DFT results

Formula  Symmetry  System  Functional  Remark  Result
antipolar orthorhombic (Pbca) HfO2 with N on 1.56% of the anion sites and F on 1.56% of the anion sites  -  stress-free, Hf32O62NF cell  r2SCAN+rVV10  -  effective coordination number of Hf 6.8; average bond length l_av of Hf 2.135 Å; effective coordination number of O 3.5; average bond length l_av of O 2.132 Å; effective coordination number of N 4.0; average bond length l_av of N 2.101 Å
alpha-quartz silica  -  Hf on the Si site adjacent to a Cu interstitial, charge +2, spin 1/2, about C1 symmetry, nucleus: O with 2 Si at 1.65 to 1.66 Å and 1 Cu at 2.24 Å, 2.24 Å from the atom with the most spin  HSE06  the sign means little, as η is near 1  ¹⁷O C_Q -4.60 MHz; η 0.94
amorphous indium gallium zinc oxide with an atomic ratio of In:Ga:Zn = 3:2:1  -  O atom (neighbours Ga at 1.83 Å (which has 4 O), Zn at 2.06 Å (4 O), In at 2.14 Å (5 O), Zn at 2.16 Å (5 O); 2.58 Å from the defect) at an O vacancy (charge +2; the missing O was bonded to 2 In and 1 Ga; nearest metals In at 2.2 Å, Ga at 2.3 Å, In at 2.6 Å, In at 3.0 Å and Ga at 3.4 Å)  LAK with a full core hole on r2SCAN geometries  such values missed their lab check; a learned potential made the glass  oxygen K-edge absorption threshold shift ΔE relative to the same atom in the absence of the defect -0.48 eV; E_centroid(with defect) − E_centroid(without defect) for the same atom's O K-edge absorption -0.28 eV
a-HfO2/a-InGa3Zn2O8 stack  -  O vacancy (charge +2; 2.0 Å into the amorphous HfO2 from the interface; nearest its centre are O at 2.2 Å, O at 2.2 Å and Hf at 2.3 Å) in a stack  PBEsol on HSE06 geometries  atoms' shifts narrowly missed their lab check; one small model of the interface  initial-state O 1s core-level shift (CLS) in binding energy due to the defect for a single atom at 2.2 Å from its centre (lower in value of 2 inequivalent sites there) 0.43 eV; initial-state contribution to the defect-induced O 1s binding-energy shift ΔE_B of an individual atom 2.2 Å from the defect center (algebraically higher of 2 distinct shifts at that distance) 0.61 eV; initial-state Hf 4f XPS shift produced by the defect at a single atomic site 2.3 Å from its center 0.51 eV; initial-state Hf 4f XPS shift produced by the defect at a single atomic site 2.4 Å from its center 0.32 eV; defect-induced ΔE_B(O 1s) (initial state, one atom 2.5 Å from the defect center, 3rd highest of 3 distinct values there) 0.37 eV; initial-state O 1s BE shift due to the defect for the atom with the 2nd highest of 3 distinct values 2.5 Å from its center 0.50 eV
Al3Pt2  P-3m1  isolated [10-10] wire in vacuum, 0.65 nm in diameter,, 15 atoms/cell, cell formula Al9Pt6, 300 K, I ∥ wire axis, site-projected within atomic spheres  r2SCAN  partly reconstructed from the ideal cut; very sensitive to the Fermi level  ballistic conductance projected onto the under-coordinated atoms, normalised to the total 99.0 %
α-molybdenum(VI) oxide  Pnma  P interstitial  HSE06  a lower state may be missing; the host's gap is unsure; this method missed its lab check  (3+/2+) level relative to the valence band maximum 1.83 eV; (3+/2+) level's depth below the conduction band minimum 1.69 eV; (2+/+) level relative to the valence band maximum 2.57 eV; (2+/+) level's depth below the conduction band minimum 0.95 eV; (+/0) level relative to the valence band maximum 2.85 eV; (+/0) level's depth below the conduction band minimum 0.67 eV
amorphous indium gallium zinc oxide with an atomic ratio of In:Ga:Zn = 2:1:3  -  Zn atom (bonded to 4 O; 3.91 Å from the defect) at an O vacancy with one H 3.6 Å away (charge -1; as H on metal; the missing O was bonded to 1 In, 2 Ga and 1 Zn; the metals nearest to the vacant site are Ga at 1.3 Å, In at 1.7 Å, Zn at 2.7 Å, Ga at 3.1 Å and Zn at 3.3 Å)  HSE06 on r2SCAN geometries  such values missed their lab check; a learned potential made the glass; metals trap two of the electrons, and in HSE06 such forms are almost never as stable as charge +1  ⁶⁷Zn NQCC (C_Q) 38.8 MHz
aqueous Zn(OH)(H2O)2-TeH + H3PO4 reaction (Zn–Te cleavage, ZnTe cluster model)  -  3 additional explicit waters, etchant concentration 1 mol/L, via initial coordination of the entering group to the metal  PBE0-D3(BJ)/SMD//B3LYP-D4  this method missed its lab check; includes the metal's uptake of water; the metal may hold too few waters  ΔG_RC relative to isolated reactants (T = 25 °C) -49.1 kJ mol⁻¹; G(TS1) − G(separated reactants) for Zn–O formation at 25 °C -22.6 kJ mol⁻¹; ΔG(INT) relative to isolated reactants (bond unbroken, new metal-bound group other than H₂O, T = 25 °C) -63.0 kJ mol⁻¹; free energy of the second transition state (Zn–Te bond breaking) relative to the isolated reactants at 25 °C -16.3 kJ mol⁻¹; relative free energy of the product complex (PC) at 25 °C, with the sum of the isolated reactants set to zero -19.6 kJ mol⁻¹